Calculated properties

Calculations on Au₂HfO₅ (space group P1, #1) with DFT (r2SCAN) yield a volume of 13.6 Å³ per atom. Calculations on Sr₄Sn₅W₂O₁₂ (space group R3̄, #148) (without spin polarization) with DFT (r2SCAN) yield a volume of 18.0 Å³ per atom. Calculations on CaSc₂Si₂ (space group P4/mbm, #127) with DFT (r2SCAN) yield a heat of formation of -0.65 eV/atom. Calculations on Ba₅Fe₈Ru₂As₁₀ (space group I4/m, #87) with DFT (r2SCAN) yield a largest local moment of 2.78 Bohr magnetons, a magnetisation μ0M of 0.00 T, a magnitude of the spin polarisation of the Fermi-level density of states of 0.00 % and an energy by which FM order is favored over the best competing order of -101 meV per magnetic atom. Calculations on Mo₆Fe₅BeB₆ (space group P2₁/m, #11) with DFT (r2SCAN) yield a largest local moment of 2.18 Bohr magnetons, a magnetisation μ0M of 0.17 T, a magnitude of the spin polarisation of the Fermi-level density of states of 8 % and an energy by which FM order is favored over the best competing order of -39 meV per magnetic atom. Calculations on Mg₄HfN₄ (space group Pnnm, #58) with DFT (r2SCAN) yield a volume of 12.3 Å³ per atom. Calculations on Cs₅CuGaSb₃ (space group R3m, #160) with hybrid DFT (HSE06) yield a calculated minimum direct band gap of 1.26 eV. With r2SCAN+U, we obtain for ZnNi₂GeO₅ (space group Imma, #74) a magnetisation μ0M of 0.00 T and an energy by which FM order is favored over the best competing order of -50 meV per magnetic atom. Calculations on Ca₂Mg₄NiS₇ (space group R3̄m, #166) with DFT (r2SCAN) yield a magnetization M of 0.00 Bohr magnetons per atom. Calculations on the Fe₆CoIrPt (011̄1) surface (space group P3̄m1, #164) with DFT (r2SCAN) yield a surface formation energy of 2.43 J/m2. Calculations on Be₄Ga₂Ge₃SiN₁₀ (space group P2, #3) with r2SCANh yield a magnetization M of 0.00 Bohr magnetons per atom. Calculations on LaCo2Al (space group Pmmn) with DFT (r2SCAN) yield a mass density of 5.95 g/cc, an atomisation energy per atom of 4.44 eV/atom and a N(EF) of 0.538 per eV per atom. With DFT (r2SCAN), we obtain for Ca₅GeP₂ (space group P2₁/c, #14) a heat of formation of -1.08 eV/atom. Calculations on BaSnNbN₃ (space group P2₁/c, #14) with DFT (r2SCAN) yield a volume of 17.4 Å³ per atom. With r2SCAN+U+rVV10, we obtain for Cu2As2O7 (space group Fdd2) a maximum altermagnetic splitting ΔE_max of 0.11 eV, an average altermagnetic spin splitting of 0.018 eV and an energy of the lowest non-altermagnetic order relative to the lowest altermagnetic order of 0.0 meV per magnetic atom. With DFT (r2SCAN), we obtain for Y₂Mn₃Se₃Br₆ (space group R3c, #161) (remark: the magnetic order is undecided) a magnetization M of 0.00 Bohr magnetons per atom. Calculations on copper aluminate (CuAl₂O₄) (space group I4₁/amd, #141) with r2SCANh yield a magnetization M of 0.00 Bohr magnetons per atom. Calculations on YMgFe₂ (space group R3m, #160) with DFT (r2SCAN) yield a largest local moment of 2.79 Bohr magnetons, a magnetisation μ0M of 0.00 T, a magnitude of the spin polarisation of the Fermi-level density of states of 0.00 % and an energy by which FM order is favored over the best competing order of -19 meV per magnetic atom. Calculations on SmAsS (space group Pnma) with DFT-PBEsol yield a Hubbard-I f-to-conduction-band excitation energy of 6.5 eV. Calculations on Li₃In₂Se₄F (space group Cm, #8) with DFT (r2SCAN) yield a heat of formation of -1.43 eV/atom. With DFT (r2SCAN), we obtain for the ordered Mg₀.₂₅Zn₀.₇₅O (111̄) surface (space group Cm, #8) a surface formation energy of 1.21 J/m2. Calculations on BaSr₅As₃ (space group Amm2, #38) with the learned potential PET-MAD, at its own relaxed structure and not DFT's yield a MLIP-relaxed volume of 33.25 Å³ per atom, a ML-potential energy of formation for structures optimised with the same potential of -1.000 eV/atom and a ML-potential decomposition energy (negative if stable, all structures relaxed with the same potential) of 143 meV/atom. Calculations on ScFeGeTe (space group P3m1, #156) with DFT (r2SCAN) yield a heat of formation of -0.45 eV/atom. Calculations on Rh2PdSi3 (space group Pnma) with DFT (r2SCAN) yield a magnetization M of 0.00 Bohr magnetons per atom. Calculations on Cu2O2(SeO4) (space group P42/mcm) with r2SCAN+rVV10 yield a mass density of 4.69 g/cc, an energy relative to the most stable decomposition products of 231 meV/atom, an atomisation energy per atom of 3.57 eV/atom and a N(EF) of 0.11 per eV per atom. Calculations on ScIn(BO₃)₂ (space group R3̄, #148) with DFT (r2SCAN) yield a heat of formation of -2.78 eV/atom. Calculations on LiSbF6 (space group R-3) (ion: Li, by: vacancy, directions: 1) with a search for hops corrected in HSE06 (with a learned potential, which alone relaxed some or all structures) yield a HSE06 hybrid-functional diffusion barrier of lithium vacancies along the easiest route of 0.84 eV. With r2SCAN+rVV10, we obtain for LiTl₂CuSiTe₄ (space group Ima2, #46) a magnetization M of 0.00 Bohr magnetons per atom. Calculations on Bi3SbTe6 (space group R-3m) with r2SCAN+rVV10 yield a heat of formation of -0.24 eV/atom. With DFT (r2SCAN), we obtain for the TaW₄C₅ (011̄5) surface (space group R3m, #160) a surface formation energy of 3.17 J/m2. With r2SCAN+rVV10, we obtain for GeS₄ (space group C2, #5) a volume of 24.8 Å³ per atom. Calculations on ordered InTe₀.₅Se₂.₅ (space group P3m1, #156) with r2SCAN+rVV10 yield a mass density of 5.68 g/cc, an energy relative to the most stable decomposition products of 10 meV/atom and an atomisation energy per atom of 3.08 eV/atom.